compound  space group  case  method  result
MgCdZn2Se4  I-42m  -  r2SCAN+rVV10  largest principal value of the r2SCAN BTE lattice thermal conductivity tensor at room temperature 7.31 W/m-K
Na2ZnPtO4  P2/m  -  r²SCAN  largest principal value of the r2SCAN BTE lattice thermal conductivity tensor at room temperature 15.24 W/m-K
PbFCl-type zirconium oxysulfide  -  temperature: 300  r2SCAN+rVV10  largest principal value of the r2SCAN BTE lattice thermal conductivity tensor at room temperature 20.91 W/m-K; directionally averaged lattice thermal conductivity κl at room temperature for a monoisotopic composition (Peierls–Boltzmann equation, r2SCAN) 18.39 W/m-K; proportion of heat-carrying phonon scattering due to four-phonon interactions in an r2SCAN BTE calculation at room temperature 3.3 %; mean free path above which phonons carry half of the heat at room temperature (Boltzmann transport, r²SCAN) 20.4 nm; a-axis lattice thermal conductivity at room temperature (r2SCAN, phonon BTE) 20.91 W/m-K; BTE-calculated b-direction phonon thermal conductivity κph at room temperature in r2SCAN 20.91 W/m-K
InNb3O9  Cc  temperature: 300  r²SCAN  largest principal value of the r2SCAN BTE lattice thermal conductivity tensor at room temperature 4.69 W/m-K; directionally averaged lattice thermal conductivity κl at room temperature for a monoisotopic composition (Peierls–Boltzmann equation, r2SCAN) 4.11 W/m-K; proportion of heat-carrying phonon scattering due to four-phonon interactions in an r2SCAN BTE calculation at room temperature 4.6 %; mean free path above which phonons carry half of the heat at room temperature (Boltzmann transport, r²SCAN) 35.5 nm; a-axis lattice thermal conductivity at room temperature (r2SCAN, phonon BTE) 3.47 W/m-K; BTE-calculated b-direction phonon thermal conductivity κph at room temperature in r2SCAN 4.17 W/m-K